Calculated properties

[transition-state theory on optB88-vdW//r2SCAN+rVV10] Si0.5Ge0.5(100)-(2×1) slab with one H adsorbed on each atom of the surface dimers, reaction Si-H* + SiCl4 → Si-Cl* + SiHCl3, at a gas pressure of 10 Pa, in a 1.22 nm² simulation cell (remark: r2SCAN+rVV10 missed its lab check on sticking probabilities; one random arrangement of the alloy; with estimated vibrations): log10 of the first-order rate constant for reaction of the adsorbed species, in s⁻¹, at 250 °C = -2.4
[transition-state theory on r2SCAN+rVV10] bare CoSi2(111) slab with a Si-Co-Si top trilayer, reaction [C4H9S]* + Hf(NMe2)4 → NMe2* + [C4H9S]Hf(NMe2)3 (Hf(NMe2)4 = tetrakis(dimethylamido)hafnium) at a full inhibitor layer of butanethiol (bound by BuSH → C4H9S* + H*; 3.6 per nm²), less one molecule per cell,, at a gas pressure of 10 Pa, in a 1.10 nm² simulation cell (remark: not checked against measurements; with estimated vibrations): base-10 logarithm of the per-site net rate in s⁻¹ at 150 °C, assuming no competing reactions = -12.2, base-10 logarithm of the per-site net rate in s⁻¹ at 250 °C, assuming no competing reactions = -11.4, base-10 logarithm of the per-site net rate in s⁻¹ at 350 °C, assuming no competing reactions = -10.8
[transition-state theory on r2SCAN+rVV10] amorphous Si3N4 surface with 4.3 NH2 nm⁻² and 4.3 NH nm⁻², Si(NCO)4 adsorbed, at a gas pressure of 10 Pa, in a 1.16 nm² simulation cell (remark: not checked against measurements; one patch of a glass that a learned potential made; the slab has a lower form): log10 θeq of the intact molecule at 250 °C, neglecting reactions = -6.8
[transition-state theory on r2SCAN+rVV10] clean (111) surface of copper, reaction Ru(EtCp)2 → C14H17Ru* + H* (by C-H scission; Ru(EtCp)2 = bis(ethylcyclopentadienyl)ruthenium) at a full inhibitor layer of butanoic acid (bound by nPrCOOH → C4H7O2* + ½ H2; 6.1 per nm²), at a gas pressure of 10 Pa, in a 1.48 nm² simulation cell (remark: not checked against measurements; a surface atom is drawn up, over an unknown barrier; from a constrained structure, not a true saddle; the final products' energy is unknown; with estimated vibrations): base-10 logarithm of the per-site net rate in s⁻¹ at 150 °C, assuming no competing reactions = -44.6, base-10 logarithm of the per-site net rate in s⁻¹ at 250 °C, assuming no competing reactions = -36.2, base-10 logarithm of the per-site net rate in s⁻¹ at 350 °C, assuming no competing reactions = -30.5
[optB88-vdW//r2SCAN+rVV10] bare (100) face of TiN, reaction [C6H5O]* + Ru(tmm)(CO)3 → [C6H5O]Ru(tmm)(CO)2* + CO (Ru(tmm)(CO)3 = tricarbonyl(trimethylenemethane)ruthenium) at a full inhibitor layer of phenol (bound by phenol → C6H5O* + ½ H2; 5.6 per nm²), 1.78 nm² supercell (remark: not checked against measurements; from a constrained structure, not a true saddle; other bonds change too): ETS relative to the separated reactants = 11.33 eV, activation energy Ea referenced to the adsorbed state = 11.87 eV
[r2SCAN+rVV10] methylated amorphous SiO2 (a model of SiOCH), with 2.8 Si-CH3 and 1.4 OH per nm², reaction C2H3O2* + N2H4 → AcOH + NHNH2* at a full inhibitor layer of acetic acid (bound by AcOH + OH* → C2H3O2* + H2O; 0.7 per nm²), 1.45 nm² cell (remark: one patch of a glass that a learned potential made; the slab may have a lower form): atoms-in-molecules (AIM) charge of the reacting Si atom at the transition state = 3.30 e, atoms-in-molecules (AIM) charge of the reacting O atom at the transition state = -1.22 e, atoms-in-molecules (AIM) charge of the reacting N atom at the transition state = -1.10 e, atoms-in-molecules (AIM) charge of the reacting H atom at the transition state = 0.58 e
[rev-vdW-DF2//r2SCAN+rVV10] clean (111) surface of iridium, reaction Hf(NMe2)4 → Hf(NMe2)3* + NMe2* (Hf(NMe2)4 = tetrakis(dimethylamido)hafnium), 1.02 nm² supercell (remark: r2SCAN+rVV10 missed its lab check on barriers; crowded by its periodic images; the saddle may be that of another motion): activation energy Ea referenced to the adsorbed state = 0.76 eV, ETS relative to the separated reactants = -2.62 eV
[transition-state theory on optB88-vdW//r2SCAN+rVV10] hydroxylated hexagonal La2O3(0001), with 10.0 OH per nm², reaction MoCl5 → MoCl4* + Cl*, 1.20 nm² cell, gas at 10 Pa (remark: r2SCAN+rVV10 missed its lab check on sticking probabilities; a higher saddle may lie on the way; a lower path may exist; other bonds change too; the slab has a lower form; the surface has many forms, and lower ones may exist): log10 of the rate constant of the reverse reaction in s⁻¹ at 250 °C = 10.0
[transition-state theory on optB88-vdW//r2SCAN+rVV10 (no better than guessing on published processes)] bare tetragonal W2N(001), of the β-Mo2N type versus amorphous SiO2 with 4.1 OH per nm², initial uptake of HfCl4 with no inhibitor, precursor at 10 Pa (remark: r2SCAN+rVV10 missed its lab check on sticking probabilities; first steps on ideal surfaces, not a film's selectivity; one patch of a glass that a learned potential made; the slab has a lower form; this approach missed its lab check on selectivity; uptake on W2N(001) may be too high): base-10 logarithm of the W2N(001)-to-SiO2 uptake rate ratio at 150 °C = 0.0, base-10 logarithm of the W2N(001)-to-SiO2 uptake rate ratio at 250 °C = 0.0, base-10 logarithm of the W2N(001)-to-SiO2 uptake rate ratio at 350 °C = 0.1
[r2SCAN+rVV10] aminated (001) surface of monoclinic HfO2 with bridging NH2 and OH densities of 3.8 and 3.8 nm⁻², respectively, reaction Mo(CO)6 → Mo(CO)5* + CO, 1.06 nm² supercell (remark: the slab has a lower form): atoms-in-molecules (AIM) charge of the reacting O atom at the transition state = -1.30 e, atoms-in-molecules (AIM) charge of the reacting Mo atom at the transition state = 1.43 e, atoms-in-molecules (AIM) charge of the reacting C atom at the transition state = 1.10 e
[transition-state theory on optB88-vdW//r2SCAN+rVV10] clean (110) surface of molybdenum, bis(ethylbenzene)molybdenum adsorbed on a full inhibitor layer of butylphosphonic acid (bound by BuPO3H2 → PC4H10O3* + ½ H2; 5.9 per nm²), less one molecule per cell,, 1.54 nm² supercell (remark: not checked against measurements; the reference layer relaxed to a lower form; with estimated vibrations): lg(k_des/s⁻¹), molecular desorption, T = 150 °C = 9.8, lg(k_des/s⁻¹), molecular desorption, T = 250 °C = 11.5, lg(k_des/s⁻¹), molecular desorption, T = 350 °C = 12.6
[transition-state theory on optB88-vdW//r2SCAN+rVV10] H-terminated Si(110) (one H per top-layer Si atom), reaction Si-H* + Si3H8 → Si-SiH2(SiH3)* + SiH4, at a gas pressure of 10 Pa, in a 1.25 nm² simulation cell (remark: r2SCAN+rVV10 missed its lab check on sticking probabilities; with estimated vibrations): base-10 logarithm of the per-site net rate in s⁻¹ at 150 °C, assuming no competing reactions = -24.9, base-10 logarithm of the per-site net rate in s⁻¹ at 250 °C, assuming no competing reactions = -20.2, base-10 logarithm of the per-site net rate in s⁻¹ at 350 °C, assuming no competing reactions = -17.0, base-10 logarithm of the per-site net rate in s⁻¹ at 450 °C, assuming no competing reactions = -14.7
[transition-state theory on r2SCAN+rVV10] bare Co(0001), HfCl4 adsorbed on a full inhibitor layer of trimethoxy(propyl)silane (bound by Si(nPr)(OMe)3 → SiC6H15O3* + ½ H2; 1.4 per nm²), 1.47 nm² cell, gas at 10 Pa (remark: not checked against measurements; the inhibitors move aside, over an unknown barrier; with estimated vibrations): log10 θeq of the intact molecule at 250 °C, neglecting reactions = 0.0
[transition-state theory on rev-vdW-DF2//r2SCAN+rVV10] amorphous MoO3 with 4.1 OH per nm² (a model of molybdenum's native oxide), tricarbonyl(trimethylenemethane)ruthenium adsorbed on a full inhibitor layer of ethanol (bound by EtOH + OH* → C2H5O* + H2O; 3.4 per nm²), 1.46 nm² cell (remark: not checked against measurements; one patch of a glass that a learned potential made; with estimated vibrations): lg(k_des/s⁻¹), molecular desorption, T = 150 °C = 12.1
[r2SCAN+rVV10] amorphous Si2N2O with 1.7 NH2, 3.4 OH and 3.4 NH per nm², (1-ethyl-1,4-cyclohexadiene)(ethylbenzene)ruthenium adsorbed, 1.18 nm² cell (remark: one patch of a glass that a learned potential made; the slab has a lower form): shortest C–H distance between the molecule and the surface (C in the molecule, H in the surface) = 2.25 Å, maximum Ru-C bond strain in the molecule on adsorption = 3 %, net Bader charge of the adsorbed molecule = 0.01 e
[transition-state theory on r2SCAN+rVV10] bare amorphous Al2O3 substrate, (1-ethyl-1,4-cyclohexadiene)(ethylbenzene)ruthenium adsorbed, at a gas pressure of 10 Pa, in a 1.11 nm² simulation cell (remark: crowded by its periodic images; includes a rearrangement of the surface; one patch of a glass that a learned potential made): log10 θeq of the intact molecule at 250 °C, neglecting reactions = 0.0
[r2SCAN+rVV10] Cu2O(100) model of the Cu native oxide, with 5.6 bridging OH sites per nm², MoCl5 adsorbed on a full inhibitor layer of acetylacetone (enol) (bound by Hacac + OH* → C5H7O2* + H2O; 2.8 per nm²), 1.43 nm² supercell (remark: not checked against measurements; the adsorbed precursor is ionized, so this holds only at about one per cell): adsorption energy for molecular (undissociated) adsorption, negative if favorable = -1.83 eV
[transition-state theory on rev-vdW-DF2//r2SCAN+rVV10] clean WC(0001) (W-terminated), tricarbonyl(trimethylenemethane)ruthenium adsorbed, at a gas pressure of 10 Pa, in a 0.88 nm² simulation cell (remark: not checked against measurements; the adsorbed molecule has a nearly broken bond): log10 θeq of the intact molecule at 250 °C, neglecting reactions = 0.0
[transition-state theory on r2SCAN+rVV10] bare Ru(0001), reaction [C6H5S]* + Ru(tmm)(CO)3 → [C6H5S]Ru(tmm)(CO)2* + CO (Ru(tmm)(CO)3 = tricarbonyl(trimethylenemethane)ruthenium) at a full inhibitor layer of benzenethiol (bound by PhSH → C6H5S* + ½ H2; 1.9 per nm²), 1.57 nm² cell, gas at 10 Pa (remark: not checked against measurements; from a constrained structure, not a true saddle; with estimated vibrations): base-10 logarithm of the per-site net rate in s⁻¹ at 150 °C, assuming no competing reactions = -7.1, base-10 logarithm of the per-site net rate in s⁻¹ at 250 °C, assuming no competing reactions = -6.0, base-10 logarithm of the per-site net rate in s⁻¹ at 350 °C, assuming no competing reactions = -5.2
[optB88-vdW//r2SCAN+rVV10] native cobalt oxide, modelled as wurtzite CoO(0001) with 5.7 bridging OH/nm², reaction [C4H9O3P]H* + Ru(EtCp)2 → [C4H9O3P]Ru(EtCp)* + EtCpH (Ru(EtCp)2 = bis(ethylcyclopentadienyl)ruthenium) at a full inhibitor layer of butylphosphonic acid (bound by BuPO3H2 → PC4H10O3* + H*; 2.8 per nm²), 1.40 nm² supercell (remark: not checked against measurements; an unconfirmed saddle; this method nearly closes the oxide's gap): ETS relative to the separated reactants = 0.49 eV, activation energy Ea referenced to the adsorbed state = 1.79 eV
[transition-state theory on optB88-vdW//r2SCAN+rVV10] hydroxylated wurtzite ZnO(0001) (5.6 bridging OH/nm²), reaction O-[C3H9Si]* + HfCl4 → O-HfCl3* + [C3H9Si]Cl at a full inhibitor layer of (dimethylamino)trimethylsilane (bound by SiMe3(NMe2) + H* → SiC3H9* + C2H7N; 2.8 per nm²), less one molecule per cell,, at a gas pressure of 10 Pa, in a 1.44 nm² simulation cell (remark: not checked against measurements; an unconfirmed saddle; other bonds change too; the polar slab has an unscreened field; with estimated vibrations): base-10 logarithm of the per-site net rate in s⁻¹ at 150 °C, assuming no competing reactions = -16.0, base-10 logarithm of the per-site net rate in s⁻¹ at 250 °C, assuming no competing reactions = -10.4, base-10 logarithm of the per-site net rate in s⁻¹ at 350 °C, assuming no competing reactions = -6.7
[rev-vdW-DF2//r2SCAN+rVV10] clean (110) surface of tungsten, reaction MoCl5 → MoCl4* + Cl* at a full inhibitor layer of pinacolborane (bound by HBpin → BC6H12O2* + ½ H2; 2.7 per nm²), 1.48 nm² supercell (remark: not checked against measurements; from a constrained structure, not a true saddle; its electronic state is in doubt; the inhibitors move aside, over an unknown barrier; the top may be a constrained point on the way into the layer): ETS relative to the separated reactants = -0.55 eV, increase in TS energy caused by the inhibitor, relative to the uninhibited surface, each at its best site = 5.58 eV
[optB88-vdW//r2SCAN+rVV10] hydroxylated m-ZrO2(-111) with 4.5 bridging OH/nm², reaction [C2H5O]* + MoCl5 → Cl* + [C2H5O]MoCl4 at a full inhibitor layer of ethanol (bound by EtOH + OH* → C2H5O* + H2O; 4.5 per nm²), 1.33 nm² supercell (remark: not checked against measurements; in the adsorbed product the ligand only bridges to the surface): ΔE, separated reactants → adsorbed products = -2.01 eV
[r2SCAN+rVV10] bare C54-TiSi2(001), reaction Si(nPr)(OMe)3 → C6H15O3Si* + H* (by C-H scission; Si(nPr)(OMe)3 = trimethoxy(propyl)silane), 1.57 nm² cell (remark: the slab has a lower form): ZPE(TS) − ZPE(separated reactants) = -0.22 eV
[transition-state theory on HSE06-D3(BJ)//r2SCAN+rVV10] a-TiO2 with 4.1 OH nm⁻², bearing O-Ru(C5H5)* from O-H* + RuCp2 → O-Ru(C5H5)* + CpH, reaction Ru(C5H5)* + H2 → RuH* + CpH, at a gas pressure of 10 Pa, in a 1.46 nm² simulation cell (remark: not checked against measurements; a higher saddle may lie on the way; a structure isn't fully relaxed; includes a rearrangement of the surface; one patch of a glass that a learned potential made; the adsorbed and transition states count from slightly different forms of the surface; the reference surface relaxed to a lower form; with estimated vibrations): base-10 logarithm of the per-site net rate in s⁻¹ at 150 °C, assuming no competing reactions = -30.3, base-10 logarithm of the per-site net rate in s⁻¹ at 250 °C, assuming no competing reactions = -23.2, base-10 logarithm of the per-site net rate in s⁻¹ at 350 °C, assuming no competing reactions = -18.4, base-10 logarithm of the per-site net rate in s⁻¹ at 450 °C, assuming no competing reactions = -15.0